With r2SCAN, we obtain for the (001) surface of tetragonal ZrOS (P4/nmm) a surface energy γ of 0.47 J/m^2.
Calculations on a (0001)-oriented surface of bismuth nickelate (BiNiO3) (No. 146) with r2SCAN (remark: may be polar) yield a surface energy γ of 1.01 J/m^2.
Calculations on a (01-13)-oriented surface of MgZr2CN2 (No. 164) with r2SCAN yield a surface energy γ of 1.62 J/m^2.
Calculations on a (111)-oriented surface of CaCeBiAuO6 (No. 6) with r2SCAN (remark: may be polar) yield a surface energy γ of 0.96 J/m^2.
Calculations on a (11-1)-oriented surface of SrCaCoN2 (No. 12) with r2SCAN yield a surface energy γ of 0.81 J/m^2.
Calculations on a (221)-oriented surface of MoMn (No. 227) with r2SCAN yield a surface energy γ of 2.57 J/m^2.
With r2SCAN, we obtain for a (111)-oriented surface of bixbyite indium oxide (No. 206) a surface energy γ of 1.01 J/m^2.
With r2SCAN, we obtain for a (10-11)-oriented surface of Sc2In3Ti6S16 (No. 160) a surface energy γ of 0.51 J/m^2.
Calculations on the (100) surface of VO(AsO4) (Pnma) with r2SCAN yield a surface energy γ of 0.56 J/m^2.
Calculations on the (10-11) surface of Ru3B (P6322) with r2SCAN yield a surface energy γ of 1.93 J/m^2.
With r2SCAN, we obtain for a (011)-oriented surface of Li2Ca2NdYF12 (No. 7) a surface energy γ of 0.74 J/m^2.
With r2SCAN, we obtain for a (110)-oriented surface of CuMnN (No. 123) a surface energy γ of 0.99 J/m^2.